Calculated properties

Task: estimate the DFT (r2SCAN) result for tusionite (MnB2SnO6).
Answer: unit cell dimension a 4.777 Å and unit-cell edge length c 15.31 Å
Experiment gives it a = 4.787, c = 15.3 Å (tusionite, dolomite type).